First-principles data

Hf$_{2}$ZrNi$_{2}$Pd$_{2}$As$_{4}$ (Pm, No. 6) was studied in DFT-r2SCAN, where its mean Bader charge (Hf) equals 1.73 e, its mean Bader charge (Zr) equals 1.64 e, its mean Bader charge (Ni) equals -0.22 e, its mean Bader charge (Pd) equals -0.49 e and its mean Bader charge (As) equals -0.92 e. KCuThSe$_{3}$ (Cmcm, No. 63) was studied in r2SCAN+rVV10, where its mean Bader charge (K) equals 0.82 e, its mean Bader charge (Cu) equals 0.30 e, its mean Bader charge (Th) equals 2.21 e and its mean Bader charge (Se) equals -1.11 e. LaMgZn (Pmma, No. 51) was studied in DFT-r2SCAN, where its mean Bader charge (La) equals 0.98 e and its mean Bader charge (Zn) equals -1.09 e. Within r2SCAN+rVV10, Tl$_{5}$SbSe$_{4}$Cl$_{2}$ (Amm2, No. 38) is found to have a mean Bader charge (Tl) of 0.61 e, a mean Bader charge (Sb) of 1.19 e, a mean Bader charge (Se) of -0.70 e and a mean Bader charge (Cl) of -0.72 e. Within DFT-r2SCAN, Li$_{8}$Nd$_{7}$Ge$_{10}$ (Cmmm, No. 65) is found to have a mean Bader charge (Li) of 0.83 e, a mean Bader charge (Nd) of 1.42 e and a mean Bader charge (Ge) of -1.66 e. Within DFT-r2SCAN, La$_{2}$Ru$_{3}$Al (P6$_{3}$/mmc, No. 194) is found to have a mean Bader charge (La) of 1.19 e, a mean Bader charge (Ru) of -1.15 e and a mean Bader charge (Al) of 1.07 e. Within DFT-r2SCAN, TlAsClF$_{3}$ (P$\bar{1}$, No. 2) is found to have a mean Bader charge (Tl) of 0.84 e, a mean Bader charge (As) of 2.00 e, a mean Bader charge (Cl) of -0.70 e and a mean Bader charge (F) of -0.71 e. NiTi$_{2}$Te$_{4}$ (C2/m, No. 12) was studied in DFT-r2SCAN, where its mean Bader charge (Ni) equals 0.24 e, its mean Bader charge (Ti) equals 1.43 e and its mean Bader charge (Te) equals -0.78 e. Within DFT-r2SCAN, Sc$_{3}$Ir$_{3}$Ge$_{2}$Si (P$\bar{6}$2m, No. 189) is found to have a mean Bader charge (Sc) of 1.62 e, a mean Bader charge (Ir) of -1.32 e, a mean Bader charge (Ge) of -0.84 e and a mean Bader charge (Si) of 0.75 e. Within DFT-r2SCAN, KSeF₅ (Pnma, orthorhombic) is found to have a mean Bader charge (K) of 0.93 e, a mean Bader charge (Se) of 2.42 e and a mean Bader charge (F) of -0.67 e. FeRh$_{5}$Al$_{4}$ (P4/mmm, No. 123) was studied in DFT-r2SCAN, where its mean Bader charge (Fe) equals 0.70 e, its mean Bader charge (Rh) equals -1.81 e and its mean Bader charge (Al) equals 2.08 e. Ca$_{4}$RhIr (C2/c, No. 15) was studied in DFT-r2SCAN, where its mean Bader charge (Ca) equals 1.21 e, its mean Bader charge (Rh) equals -2.02 e and its mean Bader charge (Ir) equals -2.80 e. Ti$_{5}$AlPb$_{2}$ (I4/mcm, No. 140) was studied in DFT-r2SCAN, where its mean Bader charge (Ti) equals 0.92 e, its mean Bader charge (Al) equals -1.27 e and its mean Bader charge (Pb) equals -1.66 e. Within r2SCAN+rVV10, Rb$_{2}$LiYCl$_{6}$ (P2$_{1}$/c, No. 14) is found to have a mean Bader charge (Rb) of 0.88 e, a mean Bader charge (Li) of 0.92 e, a mean Bader charge (Y) of 2.17 e and a mean Bader charge (Cl) of -0.81 e. C$_{7}$H$_{5}$N$_{3}$O$_{2}$ (P$\bar{1}$, No. 2) was studied in r2SCAN+rVV10, where its mean Bader charge (C) equals 0.28 e, its mean Bader charge (H) equals 0.21 e, its mean Bader charge (O) equals -1.24 e and its mean Bader charge (N) equals -0.17 e. Mg$_{5}$Al$_{7}$O$_{16}$ (P2/m, No. 10) was studied in DFT-r2SCAN, where its mean Bader charge (Mg) equals 1.75 e, its mean Bader charge (Al) equals 2.59 e and its mean Bader charge (O) equals -1.68 e. Within r2SCAN+rVV10, C$_{4}$H$_{6}$NiS$_{6}$ (P2$_{1}$/c, No. 14) is found to have a mean Bader charge (Ni) of 0.56 e, a mean Bader charge (C) of -0.30 e, a mean Bader charge (H) of 0.07 e and a mean Bader charge (S) of 0.04 e. Within DFT-r2SCAN, Y5ScN6 (C2/m) is found to have a mean Bader charge (Y) of 1.96 e, a mean Bader charge (Sc) of 1.90 e and a mean Bader charge (N) of -1.95 e. Within DFT-r2SCAN, Ca$_{2}$Ni$_{3}$CuGa$_{4}$ (P$\bar{4}$m2, No. 115) is found to have a mean Bader charge (Ca) of 1.41 e, a mean Bader charge (Ni) of -0.66 e, a mean Bader charge (Cu) of -0.40 e and a mean Bader charge (Ga) of -0.11 e. Within DFT-r2SCAN, AgUNbO6 (P-31c) is found to have a mean Bader charge (Ag) of 0.82 e, a mean Bader charge (U) of 2.97 e, a mean Bader charge (Nb) of 2.80 e and a mean Bader charge (O) of -1.10 e. Cs$_{2}$B$_{12}$H$_{12}$ (cesium closo-dodecaborate) (Fm$\bar{3}$, No. 202) was studied in DFT-r2SCAN, where its mean Bader charge (Cs) equals 0.89 e, its mean Bader charge (B) equals 0.50 e and its mean Bader charge (H) equals -0.65 e. V4W (R-3m) was studied in DFT-r2SCAN, where its mean Bader charge (V) equals 0.37 e and its mean Bader charge (W) equals -1.48 e. ZrCu$_{7}$Ga$_{5}$ (Imm2, No. 44) was studied in DFT-r2SCAN, where its mean Bader charge (Zr) equals 1.56 e, its mean Bader charge (Cu) equals -0.23 e and its mean Bader charge (Ga) equals 0.01 e. La3RuBi (Pm) was studied in r2SCAN+rVV10, where its mean Bader charge (La) equals 1.09 e, its mean Bader charge (Ru) equals -1.58 e and its mean Bader charge (Bi) equals -1.70 e.